With LAK on r²SCAN geometries, we obtain for an O atom (bonded to 2 In and 1 Zn; 3.68 Å from the defect) at two interstitial H from a split H2 (charge 0; as one H on metal and a hydroxyl; the metals nearest to either H are In at 1.8 Å, Zn at 2.3 Å, In at 2.6 Å, In at 2.8 Å and In at 3.2 Å) in amorphous In-Zn oxide (In:Zn = 5:1) (remark: such values missed their lab check; a learned potential made the glass) a ¹⁷O quadrupole coupling constant (C_Q) of 2.38 MHz.